formula	space group	system	functional	remark	result
amorphous Ta2O5 with 4.7 OH per nm²	-	reaction O-H* + Ru(tmm)(CO)3 → O-Ru(CO)3(tmm·H)* (Ru(tmm)(CO)3 = tricarbonyl(trimethylenemethane)ruthenium) at a full inhibitor layer of trimethoxy(propyl)silane (bound by Si(nPr)(OMe)3 + H* → SiC5H13O2* + CH4O; 1.6 per nm²), less one molecule per cell,, 1.27 nm² cell	optB88-vdW//r2SCAN+rVV10	not checked against measurements; one patch of a glass that a learned potential made; the slab has a lower form	transition-state energy (relative to the separated reactants) 0.22 eV; activation barrier (from the adsorbed state) 1.04 eV; shift of the transition-state energy by the inhibitor (inhibited less uninhibited surface, each at its best site) 0.16 eV; reaction energy (from the separated reactants to the adsorbed products) -1.13 eV
thermally activated ALD of IrSi using IrCl(CO)3/Si2H6 cycles on IrSi(011) terminated by silicon (cell edges b < a < c)	-	doses: 10 Pa for 2 s then 100 Pa for 10 s, with 5 s purges	a mean-field microkinetic model on RPBE//rev-vdW-DF2 (worse than guessing on published processes)	this model missed its lab check; growth from the precursor alone may be false; the model has no sink for the precursor's carbon, so any that stays limits growth; some by-products' volatility is assumed; no growth of IrSi, with solid SiC favoured; that may be false, as this functional puts deposition too far uphill; not yet steady	net Ir growth per cycle (100 °C) 0.00 atoms/nm²; net Si growth per cycle (100 °C) 0.00 atoms/nm²
surface step Al(CH3)3Br* + ScBr2* → Al(CH3)2Br* + Sc(CH3)Br2* on the Al/Sc-terminated (111) face of Al3Sc	-	-	rev-vdW-DF2	this method puts whole depositions too far uphill; an adsorbate has partly split	reaction energy (each species adsorbed separately) -0.63 eV
clean Ge(001)-(2×1)	-	reaction In (second layer) + Ge (top layer) → In (top layer) + Ge (second layer) (direct exchange between the top two layers; the two bonded atoms swap places directly, with no adatom or vacancy to help), 2.56 nm² supercell	RPBE//r2SCAN+rVV10	not checked against measurements	reaction energy -0.55 eV; reaction energy (to the product, at the best site found) -0.63 eV
dehydrated a-SiO2 (strained, exposed Si sites, 1.4 free OH nm⁻²)	-	surface Si atom (bonded to 4 O, and to O of the adsorbate; 1.5 Å below the adsorbate-free surface's top heavy atom) beside intact adsorbed iPrOH, surface coverage 0.69 nm⁻²	HSE06 ΔSCF on r2SCAN+rVV10 geometries	its lab check passed, but had no case like this; one small patch, and a learned potential made the glass; the surface is metastable, as it has a lower form; at best metastable, as a reacted form is lower	core-level Si 2p3/2 binding energy (from the vacuum level of the adsorbate-free surface, calibrated to one measured line) 109.65 eV; core-level Si 2p3/2 binding-energy shift (relative to the substrate's own line) 0.80 eV
α-Ga2O3	R-3c	substitutional Mg on the Ga site, q = -1, defect density 1×10²⁰ cm⁻³, without phonon-carrier scattering, orientational average	r2SCAN + T-matrix and Boltzmann transport	this method missed its lab check on dopants that give free carriers	lattice thermal conductivity at 300 K (with only the defect's mass change) 15.9 W/(m K)
amorphous InGaZnO4 (a-InGaZnO4)	-	O atom (neighbours Ga at 1.92 Å (which has 5 O), Zn at 1.98 Å (5 O), Zn at 2.02 Å (4 O), In at 2.24 Å (6 O)), quenched sample #7, defects: none, rearranged to lower energy, broadening: 1 eV, energy calibration: measured ZnO peak	r2SCAN with half a core hole	such values missed their lab check; a learned potential made the glass	onset of the O K-edge absorption (where the cross-section reaches 0.25 Mb) 531.92 eV; centroid of the O K-edge absorption (over 528 to 548 eV) 539.04 eV; peak energy of the O K-edge absorption (1st of 3 peaks) 534.9 eV; peak energy of the O K-edge absorption (2nd of 3 peaks) 538.2 eV; peak energy of the O K-edge absorption (3rd of 3 peaks) 541.8 eV
fcc-Cu(111)/melt-quenched-W5Si3/fcc-Cu(111) stack with a barrier of about 10 Å	-	mean of 3 small samples, listed from the bottom up, close-packed rows parallel, the two leads twinned	r²SCAN	this method missed its lab check; a learned potential made the glass	rigid work of separation (at the weakest rigid cut) 3.05 J/m²; relaxed work of separation (at the weakest rigid cut) 2.71 J/m²
NH2/NH-terminated β-Si3N4(0001) (6.0 NH2 nm⁻², 6.0 NH nm⁻²)	-	band of the N-H stretch of hydrogen-bonded NH bonded to two Si (the higher in wavenumber of 2 such; one mode per cell) at the reacting site after the step N-H* + Si(nPr)Cl3 → N-Si(nPr)Cl2* + HCl, 1.5 nm² surface cell	GGA-PBEsol	such values missed their lab check in r2SCAN+rVV10; the product may have lower forms	harmonic wavenumber 3083 cm-1
bixbyite In2O3	Ia-3	substitutional F on the O site paired with substitutional Zn on the In site, charge state 0, at the In site coordinated by 6 O at 2.13–2.23 Å	r²SCAN	such values missed their lab check	initial-state O 1s binding-energy shift from the perfect crystal (one atom 3.3 Å from the defect's centre) 0.11 eV; initial-state O 1s binding-energy shift from the perfect crystal (one atom 3.5 Å from the defect's centre) 0.26 eV; initial-state O 1s binding-energy shift from the perfect crystal (one atom 3.6 Å from the defect's centre) 0.00 eV; initial-state O 1s binding-energy shift from the perfect crystal (one atom 4.3 Å from the defect's centre) 0.04 eV; initial-state O 1s binding-energy shift from the perfect crystal (one atom 4.4 Å from the defect's centre) 0.12 eV
fcc Ag	-	Co–vacancy pair, lowest-energy state along the hop path	r²SCAN	a rival form or path lies close; the same calculation in PBEsol missed its lab check	lowest principal value of the elastic dipole (positive if it expands the crystal) -6.6 eV; middle principal value of the elastic dipole (positive if it expands the crystal) -6.5 eV; highest principal value of the elastic dipole (positive if it expands the crystal) -6.5 eV
Si(111), with one H on each top Si atom	-	etch step (*Si)Ge(OH)3 + HF(g) + H2O(g) → *SiH + GeF(OH)3(g) + H2O(g) (HF breaking the last Ge-Si back bond, with H2O as the proton's relay), 1.15 nm² cell	transition-state theory on r2SCAN+rVV10	this method missed its lab check on barriers	log10 of the rate constant of crossing the barrier in s⁻¹ (from the adsorbed state, 25 °C) -24.5; log10 of the rate constant of crossing the barrier in s⁻¹ (from the adsorbed state, 250 °C) -9.0; log10 of the rate constant of crossing the barrier in s⁻¹ (from the adsorbed state, 600 °C) -0.8
wurtzite GaN	P63mc	interstitial Ru, net spin 0 μB at charge +2 and 1 μB at charge +1	DD-r2SCAN	one charge is never the lowest (negative U); such values missed their lab check	relaxation energy (charge +2, from the geometry of charge +1) 0.97 eV; Huang Rhys factor (charge +2, from the geometry of charge +1) 26; effective phonon energy (charge +2, along the +2/+1 configuration coordinate) 33 meV; relaxation energy (charge +1, from the geometry of charge +2) 0.88 eV; Huang Rhys factor (charge +1, from the geometry of charge +2) 25; effective phonon energy (charge +1, along the +2/+1 configuration coordinate) 31 meV
gas-phase dissociative ionization e⁻ + NiF(dmap) → NiF + dmap⁺ (rearranged) + 2 e⁻	-	dmap: 1-dimethylamino-2-propoxo	ωB97M-V//ωB97X-D3(BJ)	not checked against measurements	thermochemical threshold energy at 0 K 9.31 eV
gas-phase ion-pair formation e⁻ + AlMe2(NH3) → AlMe2⁻ + NH3⁺ + e⁻	-	-	r2SCAN-D4//ωB97X-D3(BJ)	not checked against measurements	thermochemical threshold energy at 0 K 10.10 eV
interstitial C near the interface of SiO2 on the polar faces of 4H-SiC	-	4.2 Å into the 4H-SiC from interface 1, the Si face, (0001), of 4H-SiC against SiO2, bonded to 1 C + 2 Si at charge +2, bonded to 1 C + 3 Si at charge -2	TASK	one site in one model; shallow levels aren't counted; a lower state of another sort isn't counted; its depth differs with its charge	stable charge with the Fermi level at the VBM of 4H-SiC 2 e; stable charge with the Fermi level at the CBM of 4H-SiC -2 e